Calculated properties

Task: estimate the PBEsol result for the (100) surface of Ag2Te2Se in C2/m (thickness t = 13.8 Å).
Answer: DOS within ~0.2 eV of EF 0.444 states/eV per atom

Task: estimate the HSE06 result for the (100) surface of Rb3Cd2Cl7 in I4/mmm (thickness t = 7.8 Å).
Answer: calculated minimum direct band gap 4.446 eV